Computed values

1. N substituting for O near the a-Al$_{2}$O$_{3}$/a-InGa$_{3}$Zn$_{2}$O$_{8}$ interface, z = 0.2 Å into a-InGa$_{3}$Zn$_{2}$O$_{8}$ (z = 0 at interface 1), bonding neighbors: 1 Al, 1 Ga, 1 Zn: r2SCAN (remark: one site in one model; a metastable level in HSE06; the glass itself may hold the carrier; includes a wider rearrangement of the stack; not converged with the cell's size; the same calculation in HSE06 missed its lab check) (+2/+1) charge transition level above the VBM of amorphous InGa$_{3}$Zn$_{2}$O$_{8}$ 1.45 eV
2. N on O's site near the interface of amorphous HfO2 on amorphous InGa3Zn2O8, 1.5 Å into the amorphous InGa3Zn2O8 from interface 1, at a site bonded to 2 Ga + 1 Hf: TASK (remark: one site in one model; includes a wider rearrangement of the stack; not converged with the cell's size; the same calculation in HSE06 missed its lab check) (+1/-1) charge transition level above the VBM of amorphous InGa$_{3}$Zn$_{2}$O$_{8}$ 1.63 eV